Simulation summary

Hf2MoZn in P4/mmm by r²SCAN → Vzz at the Hf nucleus 14.1 ×10²¹ V/m², ηQ(Hf) 0.15, Hf quadrupolar coupling constant CQ (absolute value) 1147 MHz, maximum hafnium nuclear quadrupole resonance (NQR) frequency 245 MHz, Vzz at the Mo nucleus -8.23 ×10²¹ V/m², ηQ(Mo) 0.00
Na2CaUTe4 in P2/m by r2SCAN+rVV10 → Vzz at the Ca nucleus 0.43 ×10²¹ V/m², ηQ(Ca) 0.21, Ca quadrupolar coupling constant CQ (absolute value) 0.420 MHz, maximum calcium nuclear quadrupole resonance (NQR) frequency 0.089 MHz
Ca6Au5P in Immm by r²SCAN → Vzz at the P nucleus -0.43 ×10²¹ V/m², ηQ(P) 0.52
SnSb2Te4 in Cmcm by r2SCAN+rVV10 → Vzz at the Sn nucleus 19.4 ×10²¹ V/m², ηQ(Sn) 0.24, Vzz at the Sb nucleus 2.45 ×10²¹ V/m², ηQ(Sb) 0.66, Sb quadrupolar coupling constant CQ (absolute value) 32.2 MHz, maximum antimony nuclear quadrupole resonance (NQR) frequency 9.02 MHz
MgFeV(P2O7)2 in P1 by r2SCAN+U → Vzz at the Mg nucleus -1.34 ×10²¹ V/m², ηQ(Mg) 0.93, Mg quadrupolar coupling constant CQ (absolute value) 6.44 MHz, maximum magnesium nuclear quadrupole resonance (NQR) frequency 1.72 MHz, Vzz at the Fe nucleus -6.45 ×10²¹ V/m², ηQ(Fe) 0.12
HgNpO2(TeO3)2 in C2/m by r2SCAN+rVV10 → Vzz at the Te nucleus -46.3 ×10²¹ V/m², ηQ(Te) 0.11
FrAuI2Cl in I4/mmm by r2SCAN+rVV10 → Vzz at the Fr nucleus -2.18 ×10²¹ V/m², ηQ(Fr) 0.00, Vzz at the I nucleus 83.2 ×10²¹ V/m², ηQ(I) 0.05, I quadrupolar coupling constant CQ (absolute value) 1384 MHz, maximum iodine nuclear quadrupole resonance (NQR) frequency 415 MHz
Fr6BaCl8 in Fm-3m by r2SCAN+rVV10 → Vzz at the Fr nucleus 9.41 ×10²¹ V/m², ηQ(Fr) 0.79, Vzz at the Ba nucleus 0.00 ×10²¹ V/m²
Mg3Zn2In in Cmmm by r²SCAN → Vzz at the In nucleus -2.26 ×10²¹ V/m², ηQ(In) 0.38, In quadrupolar coupling constant CQ (absolute value) 42.2 MHz, maximum indium nuclear quadrupole resonance (NQR) frequency 6.94 MHz
TlCoTc2O8 in C2/m by r2SCAN+U → Vzz at the Tl nucleus -10.0 ×10²¹ V/m², ηQ(Tl) 0.17, Vzz at the Co nucleus -8.89 ×10²¹ V/m², ηQ(Co) 0.16, Co quadrupolar coupling constant CQ (absolute value) 90.3 MHz, maximum cobalt nuclear quadrupole resonance (NQR) frequency 19.3 MHz
Mg2Hf2Zr in I4/mmm by r²SCAN → Vzz at the Mg nucleus -0.05 ×10²¹ V/m², ηQ(Mg) 0.00, Mg quadrupolar coupling constant CQ (absolute value) 0.242 MHz, maximum magnesium nuclear quadrupole resonance (NQR) frequency 0.073 MHz, Vzz at the Hf nucleus 8.58 ×10²¹ V/m², ηQ(Hf) 0.00
TlAg2InTe4 in I-4 by r2SCAN+rVV10 → Vzz at the Te nucleus -27.2 ×10²¹ V/m², ηQ(Te) 0.72